First-principles data

NbO₂I in Cm, monoclinic by r2SCAN+rVV10 → formation energy -2.02 eV per atom
Au₃Sc in I4/mmm, tetragonal by DFT (r2SCAN) → formation energy -0.64 eV per atom
MnFeNi8 in P4/m by DFT (r2SCAN) → formation energy -0.09 eV per atom
MoTiGdO₆ in P2₁/c, monoclinic by r2SCAN+U → formation energy -2.99 eV per atom